Q: What does r2SCAN meta-GGA give for He trapped at a vacancy of Rh in RhSi (space group Pnma) (He next to 6 Si and 4 Rh)?
A: The Bader charge on He is -0.12 e and the V_Bader(He) is 5.2 Å^3.

Q: What does r2SCAN+rVV10 give for one He atom in amorphous Y2Si2O7 (at one cell's bottleneck, in a ring of 3 Y, 1 Si and 4 O atoms, centred 1.77 Å from the nearest atom of the undisturbed glass, closest contact He to O 2.12 Å, at the transition state) (remark: a learned potential made the glass; bonds of the glass change)?
A: The Bader charge on He is -0.03 e, the maximum atomic displacement of the glass is 0.40 Å and the deformation energy of the glass is 0.34 eV.

Task: estimate the r2SCAN+rVV10 result for one He atom in amorphous phase of SnO₂ (at one cell's bottleneck, in a ring of 4 Sn and 4 O atoms, centred 1.54 Å from the nearest atom of the undisturbed glass, closest contact He to O 1.95 Å, at the transition state) (remark: a learned potential made the glass; bonds of the glass change).
Answer: Bader charge on He -0.04 e, maximum atomic displacement of the glass 0.98 Å, deformation energy of the glass 0.41 eV and deformation energy E_def remaining after guest removal 0.04 eV

Q: What does RPBE give for a He interstitial in Co (space group P6₃/mmc, #194) (ferromagnetic, most stable site, He next to 3 Co)?
A: The Bader charge on He is -0.13 e, the V_Bader(He) is 3.4 Å^3, the He magnetic moment is 0.02 Bohr magnetons and the total magnetic moment change ΔM with respect to the pristine host is -0.3 Bohr magnetons.